Q: What does r2SCAN give for HgMgTe$_{2}$ (Pmn2$_{1}$)?
A: The electron band mass is 0.11 m_e.

Q: What does r2SCAN give for Ca2Sc3InO8 (Cm)?
A: The electron band mass is 1.11 m_e.

Task: estimate the PBEsol result for Br$_{5}$ClRb$_{2}$Zr (I4mm).
Answer: electron band mass 1.35 m_e

Q: What does HISS give for La2NSeF (C2/m)?
A: The electron band mass is 0.86 m_e.

Task: estimate the PBEsol+D3(BJ) result for CdGeK$_{2}$S$_{3}$Se (Cm) (remark: doubtful).
Answer: electron band mass 0.55 m_e

Q: What does PBEsol give for CdCu$_{2}$SiTe$_{4}$ (Fmm2) (remark: doubtful)?
A: The electron band mass is 0.05 m_e.

Q: What does revTPSS give for CMg$_{6}$SiTe$_{2}$ (Fm$\bar{3}$m)?
A: The electron band mass is 0.31 m_e.

Task: estimate the PBEsol result for Bi3InSe6 (Cmc21).
Answer: electron band mass 0.17 m_e